crystal & system & method & remark & thermochemical threshold energy at 0 K [eV] \\
\hline
gas-phase dissociative ionization e⁻ + GeMe3(O2CH) → GeMe3 + O2CH⁺ (rearranged) + 2 e⁻ & - & B2GP-PLYP-D3(BJ)//ωB97X-D3(BJ) & not checked against measurements & 12.11 \\
gas-phase dissociative electron attachment e⁻ + BCl2(StBu) → BCl2⁻ + StBu & - & ωB97M-V//ωB97X-D3(BJ) & not checked against measurements & 3.04 \\
gas-phase dissociative ionization e⁻ + SiMe(CF3) → Si(CF3) + CH3⁺ + 2 e⁻ & - & B2GP-PLYP-D3(BJ)//ωB97X-D3(BJ) & not checked against measurements & 12.96 \\
gas-phase dissociative electron attachment e⁻ + Zr(MeCp)2(OMe) → Zr(MeCp)2⁻ + OCH3 & - & B2GP-PLYP-D3(BJ)//ωB97X-D3(BJ) & not checked against measurements & 4.57 \\
gas-phase dissociative electron attachment e⁻ + Hf(vinyl)(OMe)3 → Hf(vinyl)(OMe)2 + OCH3⁻ & - & r2SCAN-D4//ωB97X-D3(BJ) & not checked against measurements & 3.64 \\
gas-phase dissociative ionization e⁻ + In(EtCp)Me → In(EtCp) + CH3⁺ + 2 e⁻ & - & ωB97M-V//ωB97X-D3(BJ) & not checked against measurements & 9.98 \\
gas-phase ion-pair formation e⁻ + BH3(SMe2) → BH2(SMe2)⁺ + H⁻ + e⁻ & - & PBE0-D3(BJ)//ωB97X-D3(BJ) & not checked against measurements & 9.23 \\
the gas-phase dissociative ionization e⁻ + HfCp(OMe)3 → HfCp(OMe)2⁺ + OCH3 + 2 e⁻ & - & B2GP-PLYP-D3(BJ)//ωB97X-D3(BJ) & not checked against measurements & 10.51 \\
ZnCl⁺ + SiH3O + 2e⁻ channel in electron ionization of gas-phase ZnCl(OSiH3) & - & ωB97M-V//ωB97X-D3(BJ) & not checked against measurements & 13.22 \\
the gas-phase dissociative electron attachment e⁻ + Fe(C4H6)(CO)3 → Fe(CO)3⁻ + 1,3-C4H6 & ligand: butadiene & r2SCAN-D4//ωB97X-D3(BJ) & not checked against measurements; the double hybrid and the other functionals disagree; a ground state's spin is unsure & 0.74 \\
MgH⁺ + OH + 2e⁻ channel in electron ionization of gas-phase MgH(OH) & - & ωB97M-V//ωB97X-D3(BJ) & not checked against measurements & 11.63 \\
the gas-phase dissociative ionization e⁻ + Ga(NMe2)2 → Ga(NMe2) + NMe2⁺ + 2 e⁻ & - & ωB97M-V//ωB97X-D3(BJ) & not checked against measurements; a ground state's spin is unsure; the ion is taken intact, though it has a lower isomer & 9.77 \\
gas-phase CO⁺ formation via e⁻ + W(CO)4(OH2) → W(CO)3(OH2) + CO⁺ + 2e⁻ & - & ωB97M-V//ωB97X-D3(BJ) & not checked against measurements & 15.99 \\
gas-phase dissociative electron attachment e⁻ + InEt(hmds) → InEt⁻ + hmds & hmds: bis(trimethylsilyl)amido & PBE0-D3(BJ)//ωB97X-D3(BJ) & not checked against measurements & 1.79 \\
electron-impact polar dissociation of FeH gas to H⁻ + Fe⁺ & - & ωB97M-V//ωB97X-D3(BJ) & not checked against measurements; unsure, as CCSD(T) disagrees; a ground state's spin is unsure & 9.37 \\
gas-phase dissociative ionization e⁻ + GaCl(NMe3) → GaCl⁺ + NMe3 + 2 e⁻ & - & ωB97M-V//ωB97X-D3(BJ) & not checked against measurements & 10.48 \\
gas-phase dissociative electron attachment e⁻ + SiMe3(iPr) → SiMe3 + iPr⁻ & - & PBE0-D3(BJ)//ωB97X-D3(BJ) & not checked against measurements & 3.80 \\
gas-phase electron-impact dissociative ionization POCl + e⁻ → O⁺ + PCl + 2e⁻ & - & PBE0-D3(BJ)//ωB97X-D3(BJ) & not checked against measurements & 20.10 \\
the gas-phase ion-pair formation e⁻ + SiH2FCl → SiH2Cl⁺ + F⁻ + e⁻ & - & CCSD(T)//ωB97X-D3(BJ) & not checked against measurements & 11.13 \\
the gas-phase dissociative electron attachment e⁻ + SiH2(iBu) → SiH2 + iBu⁻ & - & CCSD(T)//ωB97X-D3(BJ) & not checked against measurements & 2.52 \\
gas-phase dissociative ionization e⁻ + Ir(C5Me5)(C2H4)2 → Ir(C2H4)2 + C5Me5⁺ + 2 e⁻ & - & PBE0-D3(BJ)//ωB97X-D3(BJ) & not checked against measurements & 10.53 \\
gas-phase ion-pair formation e⁻ + BHEt → BH⁻ + C2H5⁺ + e⁻ & - & CCSD(T)//ωB97X-D3(BJ) & not checked against measurements & 11.28 \\
the gas-phase dissociative electron attachment e⁻ + GeF2(NH2)2 → GeF2(NH2)⁻ + NH2 & - & ωB97M-V//ωB97X-D3(BJ) & not checked against measurements & 0.94 \\
gas-phase dissociative ionization e⁻ + Mo(NtBu)(NMe2)2 → Mo(NMe2)2⁺ + NtBu + 2 e⁻ & - & PBE0-D3(BJ)//ωB97X-D3(BJ) & not checked against measurements; a ground state's spin is unsure & 10.12 \\